DFT-PBEsol run on Nb₃Co₃Ge₂Si (P-62m), -3% biaxial strain in the (10-10) plane finished: net moment = 0.05 μB per atom
DFT-PBE run on Mg₂ZnSTe₂ (P3m1) finished: elastic Debye temperature = 203.0 K
vdW-DF-C09 run on Mg₃CdO₄ (C2/m) finished: mean electron mass = 0.27 electron masses
DFT-r2SCAN run on Pb₂HfTiO₆ (R3m) finished: mean electron mass = 1.23 electron masses
PET-OMat-S (machine-learned potential) run on IrPt2NiSi4 (Pm), +1.5% biaxial strain in the (100) plane finished: volume = 14.7 Å³ per atom
PET-OMAD-S (machine-learned potential) run on HfSnSi₂O₈ (P2), +2% biaxial strain in the (010) plane, other dimensions held finished: energy relative to the unstrained cell = 10.58 meV/atom, mean in-plane stress, positive in tension = 7.457 GPa
r2SCAN+rVV10 run on AlGaN₂ (P3m1) (remark: without LO-TO splitting) finished: top optical phonon = 724 cm⁻¹
DFT-PBEsol run on NbMoTe₄, sheet, +4% biaxial strain in its plane finished: mean distance to the nearest neighbour = 2.740 Å, height between the outermost atoms = 3.657 Å, shortest distance from Nb to its first shell of neighbours = 2.777 Å, longest distance from Nb to its first shell of neighbours = 2.807 Å